First-principles data

With PET-OMat-S (machine-learned potential), we obtain for Pt3PdGe4 (space group Pm) (on the lattice of Pt3NiGe4) a bulk elastic modulus of 168 GPa.
Calculations on TiTa2S2Se4 (space group P3m1) with r2SCAN+rVV10 yield a density of states within about 0.2 eV of the Fermi energy of 0.699 states/eV per atom.
Calculations on KLiMg3O4 (space group Cm, #8) with PBEsol+D3 yield an electron effective mass of 0.38 m_0.
Calculations on Ni5Ru3 (space group Cmmm, #65) with mBEEF yield a density of states within about 0.2 eV of the Fermi energy of 1.383 states/eV per atom.